DFT results

Compound & Symmetry & Functional & net magnetization [μB/atom] \\
\hline
Pb$_2$Al$_2$Te$_5$ & P$\bar{3}$m1 & rVV10 & 0.0 \\
Na$_3$BO$_3$ (sodium orthoborate) & Pnnm & r²SCAN & 0.0 \\
Ca$_3$In$_2$N$_4$ & Pnnm & r²SCAN & 0.0 \\
KZnGaCl$_4$ & Pnma & r²SCAN & 0.0 \\
ScAsTe & P4/nmm & r²SCAN+rVV10 & 0.0 \\
tetragonal RbLi2LaF6 (rubidium lithium lanthanum fluoride) & P4/mmm, No. 123 & r²SCAN & 0.0 \\
Rb$_2$CdGeO$_4$ & I$\bar{4}$ & r²SCAN & 0.0 \\
K$_4$NaBi$_2$ & R$\bar{3}$m & r²SCAN+rVV10 & 0.0 \\